{"compound": "Sc2Zr3Zn2", "space_group": "R3m", "method": "SevenNet-l3i5 (machine-learned potential)", "remark": "without LO-TO splitting", "highest optical phonon frequency at Γ [1/cm]": 179}
{"compound": "La4IrPdTe2", "space_group": "P2/m", "system": "neutral La vacancy (next to 1 Ir, 2 Pd and 3 Te), 32-atom cell, from the pure elements", "method": "PET-OMat-S (machine-learned potential)", "E_f [eV]": 2.95}
{"compound": "TaPt3Ni", "space_group": "C2/c", "system": "(001) surface, 4.4 Å film", "method": "PBEsol", "D(E) averaged from about 0.2 eV below to about 0.2 eV above EF [states/eV per atom]": 1.067}
{"compound": "Ba8Au2P", "space_group": "C2/m", "method": "r2SCAN", "cell volume per atom [Å^3/atom]": 50.1}
{"compound": "La2O", "space_group": "P4/mmm", "system": "(110) surface, 10.2 Å film", "method": "BEEF-vdW", "D(E) averaged from about 0.2 eV below to about 0.2 eV above EF [states/eV per atom]": 1.130}
{"compound": "O1-NiO2", "system": "Pd_Ni defect, 1 out of 18", "method": "TM", "calculated maximum gap around the Fermi energy [eV]": 1.027, "calculated gap between the highest occupied and lowest unoccupied levels [eV]": 1.027}
{"compound": "Ti10Ga6C", "space_group": "No. 162", "system": "Ta_Ti defect (site 1 of 3), 3.33% Ta substitution", "method": "HSE06", "D(E) averaged from about 0.4 eV below to about 0.4 eV above EF [states/eV per atom]": 0.582}
{"compound": "LaAuGaAl2(100) surface", "space_group": "No. 44", "system": "thickness t = 6.5 Å", "method": "HSE06", "calculated band gap [eV]": 0.00}